Compound & Space group & Case & Functional & Remark & Result \\
\hline
Ta2Nb5 & - & (0001) film, about 13 Å thick ({111} on the underlying cubic axes) & MS-B86bl & - & electron work function 3.7 eV \\
PtSeTe & P3m1 & neutral selenium vacancy (V_Se) (site 4 of 4), cell size N_atoms = 36 & rVV10 & - & near-Fermi-level density of states (DOS, window half-width ≈ 0.4 eV) 0.417 states/eV per atom \\
Mg2Pb3S3Se2 & Cm & neutral lead vacancy (V_Pb) (site 1 of 3), cell size N_atoms = 30 & DFT-r2SCAN & - & mean outward relaxation of the nearest neighbours around the defect 0.082 Å; maximum host-atom displacement 0.183 Å \\
VNi3 & P63/mmc & (10-10) surface, 8.5 Å film & DFT-HSE06 & - & electron work function 4.8 eV \\
LaRhNiSnSb & P4/nmm & neutral Rh-on-Sb antisite, 30-atom cell, from the pure elements & PET-MAD-S 1.6 (machine-learned potential) & - & E_form 2.2 eV \\
SrNiGe2 (11-20) surface & R-3m & 6.0 Å thick film & r2SCAN+rVV10 & - & calculated band gap Eg 0.0 eV \\
Au2In & I4/mmm & - & DFT-HSE06 & - & near-Fermi-level density of states (DOS, window half-width ≈ 0.4 eV) 0.288 states/eV per atom \\
wurtzite GaP & P63mc & boron incorporated on the gallium sublattice (B_Ga), 1/18 substitution & DFT-r2SCAN & - & substitutional energy 1.3 eV \\
MgCd2Zn3S6 (10-10) surface & P31m & 11.7 Å thick film & DFT-r2SCAN & - & ionisation energy 6.4 eV \\
Mn2ZnC (11-20) surface & R-3m & 7.0 Å thick film & DFT-PBEsol & - & surface energy σ 2.4 J m⁻² \\
Hf3C2N & P-3m1 & (10-10) surface, 11.2 Å film & vdW-DF3-opt2 & doubtful: it includes the strain energy of another functional's geometry & surface energy σ 4.3 J m⁻² \\
Sn2Ge2SSe7 & P3m1 & neutral sulfur-on-selenium antisite (S_Se) (site 4 of 7), vs. pure elements, 36 atoms/cell & SCAN & doubtful: it includes the strain energy of another functional's geometry & E_form -0.3 eV \\
W4Ni9 & R-3m & neutral nickel vacancy (V_Ni) (6-fold site), cell size N_atoms = 52 & DFT-PBEsol & - & near-Fermi-level density of states (DOS, window half-width ≈ 0.4 eV) 1.126 states/eV per atom \\
FrICl2 & R-3m & - & LAK & - & electron effective mass m* 0.77 m_0 \\
Hg2Sb2O7 pyrochlore & - & neutral oxygen vacancy (V_O) (4-fold site), vs. pure elements, 44 atoms/cell & MS-B86bl & doubtful: it includes the strain energy of another functional's geometry & E_form 1.3 eV \\
MgHg3Te4 (11-20) surface & R3m & 9.2 Å thick film & DFT-PBEsol & - & CBM depth below vacuum 4.2 eV \\